{"compound": "bare (001) surface of C54-TiSi2", "system": "surface Ti atom (bonded to 7 Si, and to Cl and 2 Si of the adsorbate; 0.1 Å above the adsorbate-free surface's top heavy atom) beside reacted Si2Cl6 (split into Cl2Si2 (on Si and Ti), 3 × Cl (on Ti) and Cl (on Si and Ti)), adsorbed at a surface density of 0.64 × 10¹⁴ per cm²", "method": "r²SCAN on r²SCAN+rVV10 geometries", "remark": "the thin slab distorts; the surface is metastable, as it has a lower form; other products may be lower", "Bader atomic charge q(Ti) in the electronic ground state [e]": 1.35, "Ti Bader charge (core-hole state, incl. hole charge) [e]": 0.95}